Q: What does r²SCAN give for NiCu3In2 [P-3m1] (-1.2% biaxial strain in the (10-10) plane)?
A: The lowest zone-center optical phonon frequency (negative if imaginary) is 73.01 cm-1.

Task: estimate the PET-OMat-S (machine-learned potential) result for V₃WGa₂C₂ [P3m1, trigonal].
Answer: compression modulus 175 GPa

Task: estimate the r²SCAN result for Ca₂ScAuO₆ [Fm3̄m, cubic].
Answer: lowest zone-center optical phonon frequency (negative if imaginary) -229.6 cm-1, one-third of the trace of the high-frequency dielectric tensor 5.248, long-wavelength index of refraction (isotropic average) 2.291 and linear birefringence (e-ray index minus o-ray index) 0.000

Q: What does GGA-PBEsol give for Ta₂Mo₃Ni [R3̄m, rhombohedral] (remark: without LO-TO splitting)?
A: The highest phonon wavenumber at q = 0 (without LO–TO splitting) is 357 cm-1.

Q: What does PBEsol+SOC give for Zr₂PdAu [Fm3̄m, cubic]?
A: The calculated band-gap energy is 0.00 eV.

Task: estimate the HSE result for Ga₃AsSb₂ [P4̄m2, tetragonal].
Answer: calculated min. direct gap 0.643 eV

Task: estimate the WC result for LaAl₂Si₂ [P3̄m1, trigonal] (lattice fixed to that of MgAl₂Si₂).
Answer: density of states N(E) averaged over approximately E_F ± 0.2 eV 0.353 states/eV per atom

Q: What does HSE06+D3(BJ) give for TiSn₂Se₆ [R3̄, rhombohedral]?
A: The cell volume per atom is 23.6 A^3/atom.